Computed values

Calculations on Mg2SeTe [R-3m] with PBEsol yield a bulk modulus of 57 GPa.
Calculations on Sr3CaPt6Cu2 [R3m] with PBEsol yield a bulk modulus of 121 GPa.
Calculations on ZrAuIn intermetallic [P63mc] with PET-OMat-S (machine-learned potential) yield a bulk modulus of 92 GPa.
With MACE-MPA-0 (machine-learned potential), we obtain for SrAuSi [P63/mmc] a bulk modulus of 54 GPa.
With PBEsol, we obtain for Ga4PAs2Sb [Pmm2] a bulk modulus of 67 GPa.
Calculations on calcium yttrium indium sulfide (CaY2InS) [P4/mmm] with PBEsol yield a bulk modulus of 60 GPa.
With SevenNet-l3i5 (machine-learned potential), we obtain for Ga4La4SeS [C2/m] a bulk modulus of 58 GPa.
With PBEsol, we obtain for potassium silver yttrium iodide (K2AgYI6) [R3] a bulk modulus of 20 GPa.